Calculated properties

Q: What does optPBE-vdW give for NbRh [Pm-3m] (remark: without LO-TO splitting)?
A: The top zone-centre optical mode is 46 cm^-1.

Q: What does r²SCAN give for Ba3Hf2O7 [I4/mmm] (-1.5% biaxial strain in the (100) plane)?
A: The average volume per atom is 15.5 Å³ per atom.

Task: estimate the r2SCAN+D3(BJ) result for ordered Hf0.5Zr0.5Cl2 [Pm, #6].
Answer: maximum zone-centre vibrational frequency of the computational cell 335.6 cm^-1 and ΔH_mix relative to ZrCl2 (R3m) and HfCl2 (R3m) -0.123 meV/atom

Task: estimate the GGA-PBEsol result for Rb4AuHCl2 [P2/m].
Answer: ε(0) 8.2

Q: What does EAM (force field) give for Ti8Mo2NiPd [I4/mmm] (remark: without LO-TO splitting)?
A: The top zone-centre optical mode is 289 cm^-1.

Task: estimate the GGA-PBEsol result for O6 S1 Sr1 Zr1 [P312, #149].
Answer: bulk modulus B0 109 GPa

Q: What does LDA give for Sc2InAlN4 [Cmmm]?
A: The bulk modulus B0 is 219 GPa.

Task: estimate the r²SCAN result for Ir1 Ru5 W2 [Amm2, #38].
Answer: cell length a 4.346 Å, lattice constant b 5.477 Å, cell length c 9.477 Å, crystal density 15.68 g/cm^3 and mean nearest-neighbor separation 2.681 Å

Q: What does r²SCAN give for Cu2 La1 Lu1 O2 Se2 [P4mm, #99]?
A: The average volume per atom is 17.0 Å³ per atom.

Q: What does r²SCAN give for Cd1 Se3 Te1 Zn3 [Cm, #8] (+3% uniaxial strain along [001], other dimensions held)?
A: The lowest optical phonon frequency at Γ (imaginary shown as negative) is 34.71 cm^-1.

Q: What does PET-OMat-S (machine-learned potential) give for Al3 As2 Sb1 [P3m1, #156]?
A: The bulk modulus B0 is 59 GPa.

Q: What does LDA give for Ba1 Co1 Ni1 P2 [I-4m2, #119]?
A: The magnetic moment is 0.00 μB/atom.

Task: estimate the PET-MAD-S 1.6 (machine-learned potential) result for ordered AlP0.8Sb0.2 [Imm2, #44].
Answer: formation energy -0.60 eV per atom

Q: What does r²SCAN give for Ca3 La2 [R-3m, #166] (at 8 GPa)?
A: The near-Fermi-level density of states (DOS, window half-width ≈ 0.2 eV) is 1.224 states/eV per atom.

Q: What does optB88-vdW give for HfTiAl2 [P4/mmm]?
A: The near-Fermi-level density of states (DOS, window half-width ≈ 0.2 eV) is 0.823 states/eV per atom and the average band velocity magnitude at EF is 4.051 10⁵ m/s.

Task: estimate the r2SCAN+D3(BJ) result for NbS2 [R-3m] (at 0.5 GPa).
Answer: theoretical bandgap 0.00 eV
In the lab, NbS2 (phase not stated) at ambient pressure shows a band gap of 0 eV (a metal, no gap).